Computed values

According to PBEsol ΔSCF on r²SCAN+rVV10 geometries, a surface N atom (bonded to 2 H and Si, and to Sn of the adsorbate; donating 2 H bonds to N; 0.9 Å below the adsorbate-free surface's top heavy atom) beside intact adsorbed Sn(NMe2)4 on amorphous Si₃N₄ with areal densities of 4.3 × 10¹⁴ NH₂/cm² and 4.3 × 10¹⁴ NH/cm² (adsorbed at a surface density of 0.86 × 10¹⁴ per cm²) (remark: its lab check passed, but had no case like this; one small patch, and a learned potential made the glass; the surface is metastable, as it has a lower form; partly dissociated, with a bond stretched by over 18%; a bond of the surface opens) has an EB(N 1s) (adsorbate-free surface E_vac = 0, calibrated to one experimental line) of 402.81 eV and a N 1s CLS relative to the substrate component of 1.65 eV.